Computed values

Q: What does LAK give for CuNi3 [Pm-3m, no. 221]?
A: The density of states within about 0.4 eV of the Fermi level is 0.962 states/eV per atom, the spin polarisation near the Fermi level is -70.75 % and the largest spin moment on one atom is 0.679 μB.

Task: estimate the DFT-LDA result for Ga substituting for Al in Ti2RuAl [P4/mmm] (25% Ga) (remark: doubtful: the average over energy may be far from the value at the Fermi level itself, and can even change the other way).
Answer: density of states within about 0.4 eV of the Fermi level 0.827 states/eV per atom